Q: What does ωB97M-V (PySCF, def2-TZVPD) give for F3Si–OCH3?
A: The silicon–oxygen bond energy is 5.399 eV and the energy of reaction with atomic F is -1.626 eV.